According to r2SCAN+D3(BJ), CsRb3K2As2 (P3m1, No. 156) (under 2 GPa) has a calculated smallest direct gap of 0.678 eV.